Relaxed structures from a DFT study of an As vacancy near the interface of pseudomorphic Al0.25Ga0.75As on GaAs(001)

They can include metastable forms and reference structures, such as a clean host or a free molecule. Learned potentials proposed many of the starting structures, and made any amorphous part.

A periodic cell (Al12As95Ga84, charge +1), relaxed in r2SCAN:
191
Lattice="11.3359 0 0 0 11.3359 0 0 0 34.0223" pbc="T T T"
As 1.414 1.415 0.698
As 7.082 1.415 0.7
As 4.253 4.254 0.699
As 9.921 4.255 0.697
As 1.414 7.083 0.7
As 7.082 7.083 0.697
As 4.253 9.922 0.697
As 9.921 9.923 0.698
Ga 2.834 0 2.118
Ga 8.502 0.001 2.12
Ga -0.001 2.835 2.118
Ga 5.666 2.834 2.12
Ga 2.833 5.667 2.12
Ga 8.501 5.669 2.118
Ga -0.001 8.504 2.12
Ga 5.668 8.502 2.118
As 4.249 1.416 3.537
As 9.921 1.418 3.537
As 1.415 4.25 3.537
As 7.084 4.253 3.536
As 4.252 7.085 3.536
As 9.918 7.085 3.536
As 1.417 9.922 3.537
As 7.084 9.919 3.536
Ga 0.002 0.003 4.954
Ga 5.668 -0.001 4.951
Ga 2.83 2.831 4.953
Ga 8.501 2.835 4.95
Ga 5.668 5.668 4.953
Ga 11.335 5.668 4.951
Ga 2.834 8.502 4.95
Ga 8.501 8.502 4.952
As 1.417 1.417 6.383
As 7.084 1.417 6.368
As 4.248 4.249 6.368
As 9.917 4.253 6.37
As 1.417 7.085 6.368
As 7.085 7.085 6.373
As 4.252 9.918 6.37
As 9.921 9.921 6.368
Ga 8.504 0.003 7.78
Ga 5.665 2.832 7.78
Ga 11.33 2.84 7.792
Ga 2.831 5.665 7.78
Ga 8.502 5.668 7.787
Ga 0.002 8.505 7.78
Ga 5.667 8.502 7.787
Ga 2.839 11.33 7.792
As 4.259 1.414 9.21
As 9.91 1.42 9.21
As 7.077 4.248 9.201
As 1.414 4.259 9.21
As 4.248 7.078 9.201
As 9.921 7.092 9.201
As 1.419 9.911 9.21
As 7.092 9.921 9.201
Ga 0.007 0.007 10.612
Ga 5.687 0 10.622
Ga 2.826 2.827 10.612
Ga 8.483 2.834 10.623
Ga 0 5.687 10.622
Ga 5.663 5.664 10.616
Ga 2.833 8.483 10.623
Ga 8.505 8.506 10.616
As 1.416 1.417 12.038
As 4.242 4.243 12.033
As 9.9 4.269 12.018
As 7.084 7.085 12.031
As 4.269 9.901 12.018
As 9.927 9.927 12.033
As 7.085 1.417 12.074
As 1.417 7.085 12.074
Ga 11.31 2.859 13.415
Ga 8.493 5.677 13.449
Ga 5.676 8.493 13.449
Ga 2.859 11.311 13.415
Ga 8.537 -0.001 13.471
Ga 5.632 2.835 13.471
Ga 2.834 5.632 13.471
Ga -0.001 8.537 13.471
As 4.195 1.399 14.885
As 9.973 1.436 14.886
As 1.399 4.195 14.886
As 7.073 4.247 14.865
As 4.247 7.073 14.865
As 9.922 7.097 14.865
As 7.097 9.922 14.865
As 1.435 9.973 14.886
Ga 5.679 0.021 16.245
Ga 8.489 2.811 16.249
Ga 0.021 5.679 16.246
Ga 2.811 8.489 16.248
Ga 0.345 0.344 16.342
Ga 2.491 2.49 16.344
Ga 5.605 5.605 16.28
Ga 8.567 8.567 16.284
As 4.106 4.107 17.622
As 9.889 4.282 17.648
As 4.282 9.889 17.647
As 10.068 10.069 17.624
As 7.082 1.414 17.689
As 1.414 7.083 17.689
As 7.083 7.084 17.653
Ga 5.646 2.857 19.053
Ga 2.856 5.647 19.053
Ga 8.473 5.698 19.116
Ga 5.697 8.473 19.116
Ga 11.313 8.525 19.053
Ga 8.524 11.314 19.053
Ga 11.121 3.047 19.294
Ga 3.048 11.119 19.295
As 9.897 1.389 20.535
As 4.26 1.454 20.533
As 7.066 4.248 20.508
As 1.453 4.262 20.533
As 4.246 7.067 20.508
As 9.918 7.108 20.508
As 1.387 9.898 20.535
As 7.107 9.92 20.508
Al 5.666 5.667 21.939
Al 11.322 5.688 21.937
Al 5.686 11.323 21.937
Al 0.011 0.013 21.969
Ga 2.82 2.822 21.994
Ga 8.477 2.855 21.961
Ga 2.853 8.479 21.96
Ga 8.502 8.504 21.953
As 1.41 1.411 23.392
As 7.078 1.412 23.363
As 4.256 4.257 23.365
As 9.919 4.264 23.356
As 1.411 7.08 23.363
As 7.08 7.081 23.358
As 4.263 9.92 23.356
As 9.923 9.925 23.362
Ga 8.504 -0.001 24.793
Ga 5.666 2.836 24.795
Ga 11.325 2.845 24.799
Ga 2.834 5.667 24.795
Ga 8.497 5.674 24.791
Ga 5.672 8.499 24.791
Ga 11.334 8.505 24.793
Ga 2.844 11.326 24.799
As 4.252 1.417 26.208
As 9.913 1.423 26.207
As 1.416 4.253 26.208
As 7.087 4.251 26.204
As 4.249 7.088 26.205
As 9.916 7.088 26.204
As 1.421 9.914 26.207
As 7.087 9.918 26.204
Al 0 0.002 27.621
Al 5.67 -0.001 27.625
Ga 2.833 2.834 27.637
Ga 8.498 2.836 27.64
Al 5.667 5.669 27.622
Al 11.334 5.672 27.625
Ga 2.835 8.5 27.64
Ga 8.502 8.503 27.637
As 1.412 1.413 29.042
As 7.08 1.413 29.044
As 4.255 4.256 29.041
As 9.922 4.257 29.043
As 1.412 7.081 29.044
As 7.08 7.081 29.042
As 4.256 9.924 29.043
As 9.924 9.925 29.041
Ga 2.834 0 30.468
Ga 8.502 0.001 30.468
Ga -0.001 2.835 30.468
Ga 5.666 2.835 30.468
Ga 2.833 5.668 30.468
Ga 8.501 5.669 30.468
Ga -0.001 8.504 30.468
Ga 5.668 8.502 30.468
As 4.249 1.419 31.884
As 9.917 1.419 31.884
As 1.417 4.25 31.884
As 7.085 4.251 31.884
As 4.249 7.086 31.884
As 9.917 7.087 31.884
As 1.418 9.919 31.884
As 7.086 9.919 31.884
Al 0 0.001 33.3
Al 5.668 0.001 33.3
Ga 2.833 2.834 33.309
Ga 8.501 2.835 33.309
Al -0.001 5.669 33.3
Al 5.667 5.668 33.3
Ga 2.833 8.502 33.309
Ga 8.502 8.503 33.309

A periodic cell (Al12As95Ga84, charge +2, net moment 1 μB), relaxed in r2SCAN:
191
Lattice="11.3359 0 0 0 11.3359 0 0 0 34.0223" pbc="T T T"
As 1.414 1.415 0.699
As 7.082 1.415 0.7
As 4.253 4.254 0.7
As 9.921 4.254 0.7
As 1.414 7.083 0.7
As 7.082 7.083 0.7
As 4.253 9.922 0.7
As 9.921 9.922 0.7
Ga 2.833 0.001 2.114
Ga 8.502 0.001 2.114
Ga 0 2.834 2.114
Ga 5.668 2.835 2.114
Ga 2.834 5.669 2.114
Ga 8.502 5.669 2.114
Ga 0 8.503 2.114
Ga 5.668 8.503 2.114
As 4.251 1.417 3.531
As 9.92 1.417 3.531
As 1.417 4.252 3.531
As 7.084 4.253 3.531
As 4.252 7.085 3.531
As 9.919 7.085 3.531
As 1.416 9.921 3.531
As 7.084 9.92 3.531
Ga -0.001 0 4.939
Ga 5.667 0.001 4.938
Ga 2.835 2.836 4.939
Ga 8.502 2.835 4.937
Ga 0 5.668 4.938
Ga 5.668 5.669 4.939
Ga 2.834 8.503 4.937
Ga 8.502 8.502 4.938
As 1.417 1.418 6.361
As 7.085 1.418 6.357
As 4.252 4.253 6.361
As 9.918 4.252 6.359
As 1.417 7.086 6.357
As 7.085 7.086 6.361
As 4.251 9.919 6.359
As 9.918 9.919 6.361
Ga 2.834 0 7.763
Ga 8.498 0 7.763
Ga -0.001 2.835 7.763
Ga 5.671 2.836 7.762
Ga 2.835 5.672 7.763
Ga 8.502 5.669 7.765
Ga -0.001 8.499 7.763
Ga 5.668 8.503 7.765
As 4.255 1.417 9.186
As 9.915 1.418 9.186
As 1.417 4.256 9.186
As 7.086 4.252 9.191
As 4.251 7.086 9.191
As 9.919 7.085 9.191
As 1.417 9.916 9.186
As 7.084 9.919 9.191
Ga 2.842 2.843 10.58
Ga 8.505 2.837 10.591
Ga 5.673 5.673 10.592
Ga 11.334 5.666 10.591
Ga 2.837 8.506 10.591
Ga 8.498 8.499 10.593
Ga 5.665 11.334 10.591
Ga 11.327 11.328 10.58
As 1.417 1.418 11.991
As 7.085 1.418 12.019
As 4.253 4.254 12.019
As 9.918 4.253 12.025
As 1.417 7.086 12.019
As 7.085 7.086 12.026
As 4.252 9.919 12.025
As 9.917 9.918 12.02
Ga 2.82 0.013 13.394
Ga 0.013 2.821 13.393
Ga 5.684 2.852 13.418
Ga 2.851 5.685 13.418
Ga 8.501 5.67 13.43
Ga 5.669 8.502 13.43
Ga 11.319 8.487 13.419
Ga 8.486 11.32 13.419
As 4.263 1.385 14.845
As 9.906 1.451 14.846
As 1.384 4.264 14.844
As 1.45 9.907 14.846
As 7.09 4.253 14.863
As 4.253 7.091 14.863
As 9.916 7.082 14.863
As 7.081 9.917 14.864
Ga 3.06 3.061 16.072
Ga 11.114 11.115 16.072
Ga 8.482 2.836 16.293
Ga 5.687 5.688 16.265
Ga 11.333 5.687 16.29
Ga 2.836 8.483 16.293
Ga 8.485 8.485 16.268
Ga 5.686 11.334 16.29
As 7.082 1.415 17.705
As 9.93 4.241 17.687
As 4.278 4.278 17.743
As 1.415 7.083 17.705
As 7.084 7.085 17.712
As 4.24 9.931 17.688
As 9.897 9.897 17.743
Ga 8.477 0.008 19.136
Ga 5.691 2.826 19.137
Ga 2.826 5.692 19.136
Ga 8.505 5.666 19.143
Ga 0.007 8.478 19.137
Ga 5.665 8.506 19.143
Ga 11.253 2.913 19.24
Ga 2.908 11.258 19.235
As 7.09 4.25 20.55
As 4.249 7.091 20.55
As 4.246 1.449 20.555
As 9.91 1.393 20.557
As 1.449 4.248 20.556
As 9.914 7.086 20.55
As 1.393 9.911 20.556
As 7.085 9.915 20.55
Al 0 0.001 21.995
Ga 2.834 2.834 22.022
Ga 8.494 2.846 21.999
Al 5.669 5.67 21.972
Al 11.327 5.668 21.973
Ga 2.845 8.495 21.999
Ga 8.5 8.501 21.992
Al 5.666 11.327 21.972
As 1.411 1.411 23.399
As 7.076 1.409 23.384
As 4.261 4.262 23.392
As 9.925 4.255 23.389
As 1.409 7.077 23.384
As 7.079 7.08 23.386
As 4.254 9.926 23.389
As 9.919 9.92 23.39
Ga 5.669 2.836 24.821
Ga 11.333 2.835 24.826
Ga 2.835 5.67 24.821
Ga 8.5 5.67 24.819
Ga 5.669 8.501 24.819
Ga 11.333 8.5 24.82
Ga 2.835 11.334 24.826
Ga 8.499 11.333 24.82
As 4.25 1.419 26.226
As 9.913 1.419 26.225
As 7.088 4.249 26.225
As 1.418 4.251 26.226
As 4.248 7.089 26.225
As 9.916 7.086 26.225
As 1.418 9.914 26.225
As 7.085 9.916 26.225
Al 5.668 0 27.643
Al 11.334 -0.001 27.64
Al -0.001 5.669 27.643
Al 5.668 5.669 27.641
Ga 2.834 2.835 27.657
Ga 8.501 2.835 27.659
Ga 2.834 8.502 27.659
Ga 8.501 8.502 27.657
As 1.411 1.413 29.055
As 7.08 1.413 29.057
As 4.255 4.256 29.056
As 9.923 4.256 29.057
As 1.412 7.081 29.057
As 7.08 7.081 29.056
As 4.255 9.924 29.057
As 9.923 9.924 29.056
Ga 2.833 0.001 30.479
Ga 8.502 0 30.479
Ga 0 2.834 30.479
Ga 5.667 2.835 30.479
Ga 2.834 5.668 30.479
Ga 8.502 5.669 30.479
Ga -0.001 8.502 30.479
Ga 5.668 8.502 30.479
As 4.249 1.419 31.891
As 9.918 1.418 31.891
As 1.418 4.25 31.891
As 7.085 4.25 31.891
As 4.25 7.086 31.891
As 9.918 7.087 31.891
As 1.417 9.919 31.891
As 7.085 9.918 31.891
Al 0 0.001 33.303
Al 5.668 0.001 33.303
Ga 2.834 2.835 33.312
Ga 8.502 2.835 33.311
Al 0 5.669 33.303
Al 5.668 5.669 33.303
Ga 2.834 8.503 33.311
Ga 8.502 8.503 33.311

A periodic cell (Al12As95Ga84, charge +3), relaxed in r2SCAN:
191
Lattice="11.3359 0 0 0 11.3359 0 0 0 34.0223" pbc="T T T"
As 1.415 1.415 0.699
As 7.083 1.415 0.7
As 4.253 4.254 0.7
As 9.921 4.254 0.7
As 1.415 7.083 0.7
As 7.083 7.083 0.699
As 4.253 9.922 0.7
As 9.921 9.922 0.699
Ga 2.833 0.001 2.11
Ga 8.502 0.001 2.11
Ga 0 2.834 2.11
Ga 5.668 2.835 2.11
Ga 2.834 5.669 2.11
Ga 8.502 5.669 2.11
Ga 0 8.502 2.11
Ga 5.668 8.503 2.11
As 4.251 1.417 3.526
As 9.92 1.417 3.526
As 1.417 4.252 3.526
As 7.084 4.252 3.526
As 4.252 7.085 3.526
As 9.919 7.085 3.526
As 1.416 9.92 3.526
As 7.084 9.92 3.526
Ga 5.667 0.001 4.927
Ga 11.334 -0.001 4.928
Ga 2.835 2.836 4.927
Ga 8.502 2.835 4.926
Ga 0 5.668 4.927
Ga 5.668 5.669 4.928
Ga 2.834 8.503 4.926
Ga 8.501 8.502 4.927
As 1.417 1.417 6.348
As 7.085 1.418 6.347
As 9.918 4.252 6.349
As 1.417 7.086 6.347
As 4.251 9.919 6.349
As 4.252 4.253 6.351
As 7.085 7.086 6.35
As 9.918 9.918 6.351
Ga 2.833 0.001 7.744
Ga 8.497 -0.001 7.745
Ga 0 2.834 7.744
Ga 5.672 2.836 7.745
Ga 2.835 5.673 7.745
Ga 8.502 5.669 7.746
Ga 5.668 8.502 7.747
Ga 11.334 8.498 7.745
As 4.254 1.418 9.17
As 9.916 1.417 9.17
As 1.417 4.255 9.17
As 7.085 4.253 9.177
As 4.253 7.086 9.177
As 9.917 7.085 9.177
As 1.417 9.916 9.17
As 7.084 9.918 9.177
Ga 2.845 2.845 10.556
Ga 8.508 2.839 10.565
Ga 5.674 5.675 10.572
Ga 11.331 5.662 10.565
Ga 2.838 8.509 10.565
Ga 8.495 8.496 10.572
Ga 5.661 11.332 10.565
Ga 11.324 11.325 10.556
As 1.416 1.417 11.969
As 7.085 1.417 11.991
As 4.254 4.255 12.003
As 9.916 4.253 12.009
As 1.417 7.085 11.991
As 7.084 7.085 12.014
As 4.253 9.917 12.009
As 9.915 9.916 12.004
Ga 2.818 0.015 13.361
Ga 0.015 2.819 13.361
Ga 5.695 2.853 13.386
Ga 2.852 5.696 13.386
Ga 8.501 5.669 13.41
Ga 5.668 8.502 13.41
Ga 11.317 8.475 13.386
Ga 8.474 11.318 13.386
As 4.272 1.381 14.819
As 9.896 1.455 14.819
As 1.38 4.273 14.819
As 1.454 9.897 14.819
As 7.09 4.253 14.85
As 4.252 7.091 14.85
As 9.916 7.08 14.851
As 7.079 9.917 14.851
Ga 3.128 3.129 15.976
Ga 11.042 11.043 15.975
Ga 5.698 0.009 16.273
Ga 8.469 2.824 16.276
Ga 0.008 5.699 16.273
Ga 5.688 5.689 16.251
Ga 2.823 8.47 16.276
Ga 8.482 8.483 16.254
As 7.082 1.415 17.701
As 4.277 4.278 17.738
As 9.896 4.274 17.665
As 1.414 7.083 17.701
As 7.084 7.085 17.701
As 4.273 9.897 17.665
As 9.896 9.897 17.738
Ga 8.465 0.003 19.127
Ga 5.703 2.83 19.126
Ga 2.829 5.704 19.126
Ga 8.481 5.689 19.15
Ga 0.002 8.466 19.127
Ga 5.688 8.482 19.149
Ga 11.038 3.129 19.435
Ga 3.127 11.039 19.435
As 9.886 1.379 20.582
As 4.268 1.464 20.581
As 1.463 4.269 20.581
As 7.085 4.25 20.557
As 4.249 7.086 20.557
As 9.913 7.09 20.558
As 1.378 9.887 20.582
As 7.089 9.914 20.558
Al 0.011 0.012 22.027
Ga 8.474 2.851 22.036
Al 5.667 5.668 21.986
Al 11.327 5.69 22.005
Ga 2.85 8.475 22.036
Ga 8.501 8.502 22.009
Al 5.689 11.328 22.005
Ga 2.821 2.822 22.065
As 1.408 1.409 23.433
As 7.078 1.411 23.418
As 4.26 4.261 23.404
As 9.924 4.26 23.401
As 1.41 7.079 23.418
As 7.079 7.08 23.394
As 4.26 9.925 23.401
As 9.921 9.922 23.399
Ga 5.664 2.839 24.85
Ga 2.838 5.665 24.85
Ga 8.497 5.674 24.838
Ga 5.673 8.498 24.838
Ga 11.331 8.508 24.847
Ga 8.507 11.331 24.847
Ga 11.326 2.844 24.853
Ga 2.843 11.327 24.853
As 4.25 1.419 26.243
As 9.914 1.422 26.242
As 1.418 4.251 26.243
As 7.089 4.252 26.238
As 4.251 7.09 26.238
As 9.914 7.088 26.237
As 1.421 9.915 26.242
As 7.087 9.915 26.237
Al 0.001 0.002 27.659
Al 5.671 -0.001 27.659
Ga 2.833 2.834 27.679
Ga 8.499 2.837 27.679
Al 5.669 5.67 27.658
Al 11.334 5.672 27.659
Ga 2.836 8.5 27.679
Ga 8.501 8.502 27.677
As 1.412 1.413 29.068
As 7.08 1.413 29.067
As 4.256 4.257 29.065
As 9.923 4.257 29.066
As 1.412 7.081 29.067
As 7.08 7.081 29.067
As 4.256 9.924 29.066
As 9.924 9.925 29.065
Ga 2.835 0.001 30.491
Ga 8.502 0.001 30.49
Ga -0.001 2.836 30.491
Ga 5.667 2.835 30.49
Ga 2.834 5.668 30.49
Ga 8.502 5.669 30.491
Ga 0 8.503 30.49
Ga 5.668 8.503 30.491
As 4.25 1.419 31.896
As 9.918 1.419 31.896
As 1.418 4.251 31.896
As 7.086 4.25 31.896
As 4.25 7.087 31.896
As 9.918 7.087 31.896
As 1.418 9.918 31.896
As 7.086 9.919 31.896
Al 0 0.001 33.307
Al 5.668 0.001 33.307
Ga 2.834 2.835 33.316
Ga 8.502 2.835 33.316
Al 0 5.669 33.307
Al 5.668 5.669 33.307
Ga 2.834 8.503 33.316
Ga 8.502 8.503 33.315

A periodic cell (Al12As95Ga84, charge +1), relaxed in r2SCAN:
191
Lattice="11.3359 0 0 0 11.3359 0 0 0 34.0223" pbc="T T T"
As 1.416 1.412 0.697
As 7.083 1.412 0.697
As 4.255 4.251 0.696
As 9.923 4.251 0.697
As 1.416 7.081 0.697
As 7.084 7.08 0.697
As 4.255 9.92 0.697
As 9.923 9.919 0.697
Ga 2.839 0.001 2.117
Ga 8.509 0 2.118
Ga 0.006 2.834 2.117
Ga 5.673 2.835 2.117
Ga 2.84 5.668 2.117
Ga 8.508 5.668 2.117
Ga 0.006 8.503 2.118
Ga 5.674 8.502 2.117
As 4.261 1.415 3.536
As 9.932 1.414 3.539
As 1.427 4.249 3.537
As 7.095 4.25 3.537
As 4.263 7.082 3.538
As 9.929 7.083 3.536
As 1.427 9.918 3.538
As 7.095 9.917 3.537
Ga 0.017 0 4.958
Ga 5.683 0.001 4.95
Ga 2.849 2.834 4.953
Ga 8.517 2.835 4.951
Ga 0.015 5.668 4.95
Ga 5.684 5.669 4.955
Ga 2.849 8.502 4.951
Ga 8.517 8.502 4.952
As 1.441 1.416 6.382
As 7.103 1.415 6.371
As 4.27 4.248 6.375
As 9.938 4.251 6.373
As 1.435 7.083 6.371
As 7.106 7.084 6.378
As 4.272 9.917 6.373
As 9.938 9.915 6.376
Ga 2.867 -0.001 7.794
Ga 8.523 0.001 7.785
Ga 0.022 2.837 7.788
Ga 5.693 2.833 7.787
Ga 2.856 5.669 7.785
Ga 8.529 5.669 7.791
Ga 0.024 8.498 7.788
Ga 5.693 8.506 7.789
As 4.296 1.41 9.222
As 9.942 1.416 9.207
As 7.114 4.246 9.21
As 1.443 4.254 9.213
As 4.276 7.085 9.206
As 9.95 7.082 9.22
As 1.444 9.916 9.208
As 7.116 9.919 9.215
Ga 5.724 0.003 10.648
Ga 2.862 2.828 10.61
Ga 8.535 2.835 10.626
Ga 0.033 5.668 10.638
Ga 5.701 5.672 10.611
Ga 2.868 8.506 10.62
Ga 8.537 8.507 10.628
Ga 0.025 11.333 10.616
As 1.441 1.416 12.034
As 4.286 4.242 12.025
As 7.12 7.083 12.038
As 4.285 9.921 12.047
As 7.173 1.403 12.088
As 9.955 4.238 12.058
As 1.444 7.107 12.057
As 9.957 9.925 12.057
Ga 5.728 2.846 13.428
Ga 2.886 5.681 13.422
Ga 8.535 5.667 13.45
Ga 5.713 8.507 13.446
Ga 2.828 11.314 13.44
Ga 8.623 0.007 13.547
Ga 0.006 2.784 13.469
Ga 0.028 8.531 13.489
As 4.298 1.379 14.835
As 1.402 4.275 14.846
As 7.137 4.234 14.874
As 4.301 7.068 14.852
As 9.942 7.09 14.876
As 1.45 9.946 14.928
As 7.12 9.928 14.878
As 10.108 1.366 15.044
Ga 3.11 3.083 16.027
Ga 2.885 8.484 16.246
Ga 8.538 2.781 16.275
Ga 0.031 5.708 16.305
Ga 5.736 5.685 16.266
Ga 8.552 8.534 16.286
Ga 5.689 11.311 16.305
Ga 0.36 0.071 16.646
As 7.081 1.418 17.701
As 4.291 4.292 17.728
As 9.901 4.274 17.67
As 1.417 7.13 17.7
As 7.091 7.13 17.697
As 4.2 9.947 17.684
As 9.972 9.953 17.713
Ga 2.462 0.06 18.762
Ga 5.627 2.78 19.135
Ga 2.809 5.708 19.093
Ga 8.451 5.678 19.136
Ga 5.626 8.53 19.116
Ga 8.481 11.311 19.092
Ga 11.287 8.492 19.153
Ga 11.103 3.026 19.333
As 4.054 1.353 20.36
As 7.041 4.233 20.525
As 1.435 4.264 20.539
As 4.23 7.092 20.527
As 9.874 7.071 20.549
As 1.388 9.944 20.485
As 7.057 9.925 20.526
As 9.863 1.383 20.562
Al 5.552 0.009 21.849
Ga 2.828 2.786 21.938
Al 5.638 5.665 21.947
Ga 2.811 8.53 21.927
Ga 8.442 2.846 21.986
Al 11.298 5.673 21.962
Ga 8.462 8.505 21.966
Al 11.331 11.317 21.955
As 6.992 1.394 23.317
As 4.221 4.242 23.345
As 1.391 7.099 23.344
As 4.224 9.933 23.348
As 1.386 1.413 23.366
As 9.894 4.249 23.372
As 7.049 7.078 23.365
As 9.89 9.924 23.361
Ga 2.808 0 24.787
Ga 8.446 -0.001 24.762
Ga 5.634 2.832 24.78
Ga 11.309 2.828 24.796
Ga 2.804 5.667 24.77
Ga 8.473 5.671 24.794
Ga 5.636 8.507 24.779
Ga 11.307 8.503 24.787
As 4.225 1.417 26.202
As 9.873 1.411 26.186
As 7.059 4.243 26.197
As 1.395 4.252 26.197
As 4.221 7.084 26.19
As 9.895 7.086 26.203
As 1.395 9.915 26.2
As 7.057 9.916 26.197
Al 5.646 0.001 27.618
Al 11.305 -0.001 27.607
Ga 2.813 2.837 27.629
Ga 8.478 2.833 27.629
Al 5.645 5.669 27.61
Al 11.317 5.669 27.618
Ga 2.812 8.499 27.628
Ga 8.48 8.505 27.629
As 1.39 1.411 29.03
As 7.063 1.41 29.039
As 4.239 4.255 29.037
As 9.906 4.252 29.035
As 1.396 7.078 29.039
As 7.062 7.078 29.034
As 4.238 9.919 29.036
As 9.905 9.922 29.037
Ga 2.817 0 30.456
Ga 8.489 0.001 30.463
Ga 5.655 2.835 30.462
Ga 11.322 2.834 30.46
Ga 2.822 5.668 30.463
Ga 8.489 5.668 30.459
Ga 5.655 8.502 30.461
Ga 11.323 8.503 30.462
As 4.24 1.415 31.877
As 9.91 1.416 31.881
As 1.409 4.247 31.88
As 7.078 4.248 31.88
As 4.242 7.084 31.881
As 9.909 7.083 31.879
As 1.409 9.917 31.88
As 7.077 9.915 31.88
Al 5.663 0.001 33.295
Al 11.332 0.001 33.296
Ga 2.83 2.834 33.303
Ga 8.498 2.835 33.304
Al 5.665 5.669 33.296
Al 11.332 5.668 33.296
Ga 2.83 8.503 33.304
Ga 8.498 8.502 33.304

A periodic cell (Al12As95Ga84, charge -1), relaxed in r2SCAN:
191
Lattice="11.3359 0 0 0 11.3359 0 0 0 34.0223" pbc="T T T"
As 1.421 1.407 0.697
As 7.089 1.407 0.697
As 4.26 4.247 0.696
As 9.929 4.246 0.698
As 1.421 7.075 0.697
As 7.088 7.076 0.697
As 4.26 9.915 0.697
As 9.928 9.915 0.696
Ga 0.009 2.825 2.124
Ga 5.677 2.826 2.121
Ga 2.843 5.659 2.123
Ga 8.511 5.66 2.122
Ga 0.008 8.493 2.122
Ga 5.676 8.494 2.123
Ga 2.843 11.328 2.122
Ga 8.512 11.328 2.123
As 4.267 1.403 3.54
As 9.935 1.402 3.544
As 1.432 4.236 3.544
As 7.099 4.238 3.541
As 4.266 7.07 3.542
As 9.934 7.071 3.541
As 1.431 9.905 3.54
As 7.1 9.905 3.542
Ga 2.853 2.815 4.968
Ga 8.518 2.82 4.965
Ga 0.016 5.653 4.966
Ga 5.686 5.652 4.968
Ga 2.85 8.486 4.965
Ga 8.519 8.486 4.967
Ga 0.02 11.319 4.969
Ga 5.685 11.321 4.965
As 1.447 1.39 6.388
As 7.107 1.397 6.382
As 4.276 4.229 6.385
As 9.941 4.231 6.382
As 1.438 7.064 6.382
As 7.108 7.064 6.386
As 4.274 9.898 6.381
As 9.943 9.896 6.385
Ga 0.027 2.811 7.803
Ga 5.695 2.811 7.814
Ga 2.856 5.644 7.807
Ga 8.528 5.645 7.815
Ga 0.025 8.477 7.814
Ga 5.691 8.482 7.808
Ga 2.866 11.306 7.821
Ga 8.529 11.316 7.807
As 4.29 1.387 9.235
As 9.954 1.39 9.219
As 1.446 4.22 9.221
As 7.12 4.219 9.232
As 4.277 7.058 9.22
As 9.953 7.052 9.233
As 1.45 9.882 9.234
As 7.114 9.895 9.221
Ga 5.692 5.639 10.644
Ga 8.534 8.481 10.646
Ga 2.859 2.798 10.651
Ga 8.548 2.802 10.66
Ga 0.035 5.628 10.662
Ga 2.86 8.452 10.668
Ga 0.039 11.314 10.65
Ga 5.721 11.312 10.669
As 7.121 7.051 12.048
As 1.443 1.393 12.074
As 7.163 1.38 12.091
As 4.28 4.215 12.055
As 9.975 4.198 12.09
As 1.456 7.014 12.095
As 4.277 9.896 12.056
As 9.96 9.893 12.056
Ga 5.705 2.803 13.467
Ga 2.852 5.557 13.544
Ga 8.542 5.631 13.471
Ga 0.036 8.474 13.475
Ga 5.699 8.473 13.458
Ga 2.865 11.31 13.495
Ga 8.619 11.322 13.544
Ga 0.049 2.788 13.564
As 4.279 1.417 14.878
As 7.127 4.217 14.882
As 4.286 7.041 14.862
As 9.957 7.046 14.884
As 1.421 9.902 14.889
As 7.136 9.883 14.858
As 10.079 1.328 15.044
As 1.511 4.094 15.041
Ga 2.873 8.486 16.243
Ga 5.688 11.295 16.233
Ga 8.522 2.757 16.288
Ga 0.08 5.647 16.288
Ga 5.705 5.655 16.288
Ga 8.52 8.468 16.291
Ga 2.9 2.587 16.625
Ga 0.253 11.284 16.64
As 4.141 10.038 17.635
As 7.041 1.416 17.698
As 4.306 4.284 17.712
As 9.878 4.293 17.666
As 1.412 7.127 17.702
As 7.032 7.138 17.7
As 9.892 9.87 17.714
Ga 2.356 0.512 18.156
Ga 2.856 5.713 19.062
Ga 8.444 5.723 19.132
Ga 5.564 8.605 19.092
Ga 8.457 11.314 19.062
Ga 5.62 2.827 19.167
Ga 0.001 8.549 19.173
Ga 11.077 3.087 19.36
As 4.046 1.353 20.322
As 1.479 10.108 20.33
As 9.865 1.383 20.543
As 1.453 4.293 20.54
As 7.066 4.265 20.538
As 4.211 7.14 20.529
As 9.896 7.101 20.541
As 7.034 9.954 20.527
Al 5.534 0.068 21.826
Ga 2.758 8.633 21.843
Ga 2.865 2.784 21.901
Al 5.638 5.703 21.923
Ga 8.464 8.528 21.936
Al 0.04 11.303 21.886
Ga 8.46 2.86 21.969
Al 11.313 5.7 21.952
As 1.391 1.428 23.34
As 7.006 1.415 23.315
As 4.223 4.271 23.332
As 1.406 7.146 23.319
As 4.221 9.957 23.325
As 9.902 9.951 23.333
As 9.912 4.264 23.367
As 7.056 7.102 23.356
Ga 8.46 0.019 24.736
Ga 2.809 5.702 24.738
Ga 5.633 8.534 24.748
Ga 2.811 0.02 24.756
Ga 11.327 2.837 24.772
Ga 5.64 2.859 24.755
Ga 8.481 5.687 24.77
Ga 11.308 8.524 24.754
As 4.231 1.435 26.188
As 9.888 1.425 26.18
As 1.406 4.273 26.182
As 7.067 4.261 26.189
As 4.23 7.104 26.18
As 9.903 7.103 26.19
As 1.398 9.933 26.187
As 7.064 9.934 26.182
Al 5.651 0.016 27.598
Al 11.313 0.011 27.595
Ga 8.486 2.844 27.609
Ga 2.821 2.853 27.607
Al 5.65 5.684 27.595
Al 11.323 5.681 27.6
Ga 2.815 8.515 27.606
Ga 8.483 8.518 27.606
As 1.4 1.423 29.022
As 7.071 1.42 29.031
As 4.247 4.265 29.03
As 9.913 4.262 29.027
As 1.404 7.088 29.03
As 7.07 7.089 29.027
As 4.244 9.931 29.026
As 9.911 9.93 29.03
Ga 2.823 0.008 30.446
Ga 11.328 2.84 30.449
Ga 8.493 5.674 30.448
Ga 5.659 8.509 30.449
Ga 8.493 0.006 30.452
Ga 5.66 2.841 30.451
Ga 2.827 5.675 30.452
Ga 11.327 8.507 30.451
As 4.247 1.418 31.875
As 9.917 1.418 31.876
As 1.415 4.25 31.876
As 7.084 4.251 31.877
As 4.249 7.087 31.877
As 9.916 7.085 31.876
As 1.415 9.92 31.875
As 7.083 9.918 31.877
Al 0 -0.001 33.293
Al 5.667 0 33.293
Ga 2.834 2.833 33.301
Ga 8.503 2.833 33.302
Al 0 5.666 33.293
Al 5.668 5.668 33.293
Ga 2.834 8.502 33.301
Ga 8.502 8.501 33.301
